First-principles data

dielectric-dependent PBE0 run on Si0.9Ba0.1O1.38N0.35 gate dielectric on GaN (remark: a learned potential made the glass) finished: calculated dielectric film band gap (Eg) = 7.128 eV
dielectric-dependent PBE0 run on amorphous Hf0.6Sc0.4O1.1N0.47 on GaN (remark: a learned potential made the glass) finished: calculated dielectric film band gap (Eg) = 4.218 eV
dielectric-dependent PBE0 run on Ca0.5Ti0.5O1.09N0.27 gate dielectric on 4H-SiC (remark: a learned potential made the glass) finished: calculated dielectric film band gap (Eg) = 4.579 eV
dielectric-dependent PBE0 run on Si0.6Al0.4O1.8 gate dielectric on single-layer WSe2 (remark: a learned potential made the glass; this method failed its lab check) finished: calculated dielectric film band gap (Eg) = 8.708 eV